| formula | case | method | remark | result |
|---|---|---|---|---|
| the fifth transition state in the aqueous cleavage of the Si-N bond of Si(NH2)2(OH)-N(SiH3)2 (a cluster model of silicon nitride) by H3PO4 with H3O⁺ | 3 further explicit waters, etchant at 1 mol/L, its parts already together, associative path; at this point: Si-N breaks | ωB97M-V/SMD//B3LYP-D4 | - | Wiberg index of the scissile Si–N bond to the leaving group 0.10; IAO charge on the central Si atom 1.82 e; charge of the departing N atom in the intrinsic atomic orbital basis -1.16 e |
| fourth intermediate in the aqueous cleavage of the Si-N bond of Si(NHSiH3)2(NH2)-NHSiH3 (a cluster model of silicon nitride) by HF2⁻ | 3 further explicit waters, etchant at 1 mol/L, associative path; at this point: adduct | ωB97M-V/SMD//B3LYP-D4 | - | Wiberg index of the scissile Si–N bond to the leaving group 0.41; IAO charge on the central Si atom 1.74 e; charge of the departing N atom in the intrinsic atomic orbital basis -0.95 e; bond order (Wiberg) of the new Si–F linkage 0.45 |
| second intermediate in the aqueous cleavage of the Si-N bond of Si(NH2)2-NH in the ring Si(NH2)2NH(SiH2NH)3 (a cluster model of silicon nitride) by water (helped by H3PO4) | 3 further explicit waters, etchant at 1 mol/L, associative path; at this point: adduct | ωB97M-V/SMD//B3LYP-D4 | - | Wiberg index of the scissile Si–N bond to the leaving group 0.73; IAO charge on the central Si atom 1.74 e; charge of the departing N atom in the intrinsic atomic orbital basis -1.17 e; bond order (Wiberg) of the new Si–O linkage 0.66 |
| the first transition state in the aqueous cleavage of the Si-N bond of SiF3-NHSi(CH3)3 (a cluster model of SiCN) by F⁻ | 3 further explicit waters, etchant at 1 mol/L, associative path; at this point: Si-F forms | ωB97M-V/SMD//B3LYP-D4 | - | Wiberg index of the scissile Si–N bond to the leaving group 0.89; IAO charge on the central Si atom 2.05 e; charge of the departing N atom in the intrinsic atomic orbital basis -1.20 e |
| the fourth intermediate in the aqueous cleavage of the Si-N bond of Si(NH2)(OH)2-N(SiH3)2 (a cluster model of silicon nitride) by two HF | 3 further explicit waters, etchant at 1 mol/L, its parts already together, associative path; at this point: adduct | ωB97M-V/SMD//B3LYP-D4 | - | Wiberg index of the scissile Si–N bond to the leaving group 0.42; IAO charge on the central Si atom 1.86 e; charge of the departing N atom in the intrinsic atomic orbital basis -1.09 e |
| initial intermediate in the rupture of the Si-N bond of SiF3-N(SiH3)2, a molecular model of silicon nitride, by the OH⁻ anion in water | 4 further explicit waters, etchant at 1 mol/L, associative path; at this point: adduct | ωB97M-V/SMD//B3LYP-D4 | a structure keeps a stray imaginary mode | Wiberg index of the scissile Si–N bond to the leaving group 0.72; IAO charge on the central Si atom 1.97 e; charge of the departing N atom in the intrinsic atomic orbital basis -1.33 e; bond order (Wiberg) of the new Si–O linkage 0.59 |
| second transition state in the aqueous cleavage of the Si-N bond of Si(SiH3)2(NH2)-NHSiH3 (a cluster model of silicon-rich nitride) by OH⁻ | 3 further explicit waters, etchant at 1 mol/L, associative path; at this point: H transfer | ωB97M-V/SMD//B3LYP-D4 | - | Wiberg index of the scissile Si–N bond to the leaving group 0.75; IAO charge on the central Si atom 1.15 e; charge of the departing N atom in the intrinsic atomic orbital basis -1.16 e |